| compound | symmetry | functional | result |
|---|---|---|---|
| BiNi2O10Sr5 | I4/mmm, no. 139 | r²SCAN | nearest-neighbour bond length d(Ni–O) 1.88 Å; nearest-neighbour bond length d(Bi–O) 2.25 Å; nearest-neighbour bond length d(Sr–O) 2.40 Å |
| MgCl2·H2O | Pnma, no. 62 | r²SCAN+rVV10 | nearest-neighbour bond length d(O–H) 0.97 Å; nearest-neighbour bond length d(Mg–O) 1.99 Å; nearest-neighbour bond length d(H–Cl) 2.22 Å; nearest-neighbour bond length d(Mg–Cl) 2.48 Å |
| Nb3Ru | Pm-3n, no. 223 | r²SCAN | shortest Nb–Nb distance 2.57 Å; nearest-neighbour bond length d(Nb–Ru) 2.87 Å |
| OSb2Se2 | C2/m, no. 12 | r²SCAN+rVV10 | nearest-neighbour bond length d(Sb–O) 2.02 Å; nearest-neighbour bond length d(Sb–Se) 2.58 Å |
| As3In4Sb | P-43m, no. 215 | r²SCAN+rVV10 | nearest-neighbour bond length d(In–As) 2.65 Å; nearest-neighbour bond length d(In–Sb) 2.77 Å |
| Cr2S4V | C2/m, no. 12 | r²SCAN | nearest-neighbour bond length d(Cr–S) 2.36 Å; nearest-neighbour bond length d(V–S) 2.47 Å |
| Ir4O15Sr7 | P2_1, no. 4 | r²SCAN | nearest-neighbour bond length d(Ir–O) 1.95 Å; nearest-neighbour bond length d(Sr–O) 2.41 Å |
| F2O2Zn | P2/c, no. 13 | r²SCAN+rVV10 | shortest O–O distance 1.21 Å; nearest-neighbour bond length d(Zn–F) 2.03 Å |
| F12MnTa2 | P-1, no. 2 | r²SCAN+U+rVV10 | nearest-neighbour bond length d(Ta–F) 1.85 Å; nearest-neighbour bond length d(Mn–F) 2.10 Å |
| Ho2O7Sn2 pyrochlore | - | r²SCAN | nearest-neighbour bond length d(Sn–O) 2.05 Å; nearest-neighbour bond length d(Ho–O) 2.24 Å |
| CoN2Sr2 | I4/mmm, no. 139 | r²SCAN | nearest-neighbour bond length d(Co–N) 1.77 Å; nearest-neighbour bond length d(Sr–N) 2.63 Å |
| BaCu(SeO3)2 | C2/c | r²SCAN | nearest-neighbour bond length d(Se–O) 1.68 Å; nearest-neighbour bond length d(Cu–O) 1.91 Å; nearest-neighbour bond length d(Ba–O) 2.73 Å |